Simulation summary

With PBEsol, we obtain for Mn5Fe2Ni3 (Cmmm) (remark: without LO-TO splitting) a highest Γ-point phonon frequency of 304 cm-1.
With PBEsol, we obtain for orthorhombic LaPtGe2 (Cmcm) (remark: without LO-TO splitting) a highest Γ-point phonon frequency of 241 cm-1.
Calculations on trigonal HfCo2P2 (P-3m1) with PET-OMat-S (machine-learned potential) (remark: without LO-TO splitting) yield a highest Γ-point phonon frequency of 407 cm-1.
Calculations on monoclinic Hf2ZrTiSe8 (C2/m) with PET-OMAD-S+D3(BJ) (machine-learned potential) (remark: without LO-TO splitting) yield a highest Γ-point phonon frequency of 269 cm-1.